Computed values

With r²SCAN, we obtain for the (013) surface of SrAu2P4 (space group Fddd) (ending in P over P and SrAu2) a mean in-plane tensile surface stress of 0.6 N/m.
Calculations on a (111)-oriented rock-salt yttrium arsenide surface (space group Fm-3m, No. 225) (terminated by a half-occupied layer of Y over As) with r²SCAN yield a mean in-plane tensile surface stress of -1.0 N/m.